First-principles data

r2SCAN+rVV10 shifted to the HSE06 gap gives C6H15N3OP2 (P-3) a refractive index at 589 nm (across c) of 1.69 and a refractive index at 589 nm (along c) of 1.72.
r2SCAN shifted to the HSE06 gap gives ZnBeS2 (Pmc21) a refractive index at 589 nm (along a) of 2.31, a refractive index at 589 nm (along b) of 2.33 and a refractive index at 589 nm (along c) of 2.34.
r2SCAN shifted to the HSE06 gap predicts that BaAgW2O8 (barium silver tungsten oxide) (P-1) has a refractive index at 589 nm (at 48° from b) of 1.64, a refractive index at 589 nm (at 34° from a) of 1.84 and a refractive index at 589 nm (at 35° from c) of 2.07.
r2SCAN+rVV10 shifted to the HSE06 gap gives C17H12O3S (P2_1) a refractive index at 589 nm (at 26° from c) of 1.42, a refractive index at 589 nm (along b) of 1.89 and a refractive index at 589 nm (at 15° from a) of 1.94.
r2SCAN+rVV10 shifted to the HSE06 gap gives Hg2SnF6 (P-1) a refractive index at 589 nm (at 23° from c) of 1.73, a refractive index at 589 nm (at 37° from a) of 1.77 and a refractive index at 589 nm (at 28° from b) of 2.09.
r2SCAN+rVV10 shifted to the HSE06 gap predicts that C4H4O2N2 (P-1) has a refractive index at 589 nm (at 26° from c) of 1.48, a refractive index at 589 nm (at 38° from a) of 1.91 and a refractive index at 589 nm (at 42° from b) of 2.11.
r2SCAN shifted to the HSE06 gap predicts that NaNpO6As (P-1) has a refractive index at 589 nm (at 27° from c) of 1.71, a refractive index at 589 nm (at 33° from b) of 1.75 and a refractive index at 589 nm (at 58° from b) of 1.78.
r2SCAN shifted to the HSE06 gap predicts that Ba4B2ON4 (Cmce) has a refractive index at 589 nm (along a) of 2.06, a refractive index at 589 nm (along b) of 2.12 and a refractive index at 589 nm (along c) of 2.12.
r2SCAN+U shifted to the HSE06 gap gives CaFeF6 (calcium iron fluoride) (P-1) a refractive index at 589 nm (at 35° from b) of 1.65, a refractive index at 589 nm (at 49° from a) of 1.73 and a refractive index at 589 nm (at 21° from c) of 1.78.
r2SCAN+rVV10 shifted to the HSE06 gap predicts that ScPaI6 (scandium protactinium iodide) (C2/m) has a refractive index at 589 nm (at 55° from a) of 1.08, a refractive index at 589 nm (at 35° from c) of 2.33 and a refractive index at 589 nm (along b) of 2.39.
r2SCAN shifted to the HSE06 gap predicts that K2PbSe2O6 (R-3m) has a refractive index at 589 nm (across c) of 1.92 and a refractive index at 589 nm (along c) of 1.79.
r2SCAN+rVV10 shifted to the HSE06 gap predicts that BiF4 (I4/mmm) has a refractive index at 589 nm (across c) of 2.03 and a refractive index at 589 nm (along c) of 1.74.
r2SCAN+rVV10 shifted to the HSE06 gap gives RhAsS4 (C2/m) a refractive index at 589 nm (perpendicular to the bc plane) of 3.14, a refractive index at 589 nm (along c) of 4.25 and a refractive index at 589 nm (along b) of 4.59.
r2SCAN+U shifted to the HSE06 gap predicts that Cs2NaCrO4 (cesium sodium chromium oxide) (P2_1) has a refractive index at 589 nm (at 28° from a) of 1.84, a refractive index at 589 nm (at 31° from c) of 1.89 and a refractive index at 589 nm (along b) of 1.89.
r2SCAN+rVV10 shifted to the HSE06 gap gives MnAc6Si2S14 (P3) a refractive index at 589 nm (across c) of 2.45 and a refractive index at 589 nm (along c) of 2.44.
r2SCAN shifted to the HSE06 gap gives RbNa2PbF8 (rubidium sodium lead fluoride) (P2/m) a refractive index at 589 nm (at 12° from a) of 1.40, a refractive index at 589 nm (along b) of 1.42 and a refractive index at 589 nm (at 12° from c) of 1.53.
r2SCAN+rVV10 shifted to the HSE06 gap gives PuICl2 (Cmcm) a refractive index at 589 nm (along a) of 2.31, a refractive index at 589 nm (along b) of 2.40 and a refractive index at 589 nm (along c) of 2.15.
r2SCAN+rVV10 shifted to the HSE06 gap gives C18H10N2O (P-1) a refractive index at 589 nm (at 24° from a) of 1.57, a refractive index at 589 nm (at 40° from c) of 2.25 and a refractive index at 589 nm (at 30° from b) of 2.77.
r2SCAN+rVV10 shifted to the HSE06 gap predicts that PtK2TeSe (Imm2) has a refractive index at 589 nm (along a) of 3.26, a refractive index at 589 nm (along b) of 2.14 and a refractive index at 589 nm (along c) of 2.83.
r2SCAN shifted to the HSE06 gap gives Cu3Sr2O4I2 (I4/mmm) a refractive index at 589 nm (across c) of 2.47 and a refractive index at 589 nm (along c) of 1.93.
r2SCAN+U shifted to the HSE06 gap predicts that Cs2VO8P2 (Pnma) has a refractive index at 589 nm (along a) of 1.68, a refractive index at 589 nm (along b) of 1.59 and a refractive index at 589 nm (along c) of 1.61.
r2SCAN+rVV10 shifted to the HSE06 gap predicts that TaRb2Br4Cl2 (C2/m) has a refractive index at 589 nm (at 3° from c) of 1.85, a refractive index at 589 nm (nearly perpendicular to the bc plane) of 1.94 and a refractive index at 589 nm (at 3° from b) of 2.01.
r2SCAN shifted to the HSE06 gap predicts that CaSiTeO6 (P312) has a refractive index at 589 nm (across c) of 1.83 and a refractive index at 589 nm (along c) of 1.75.
r2SCAN+rVV10 shifted to the HSE06 gap gives BiCl2F (Immm) a refractive index at 589 nm (along a) of 2.29, a refractive index at 589 nm (along b) of 1.86 and a refractive index at 589 nm (along c) of 2.14.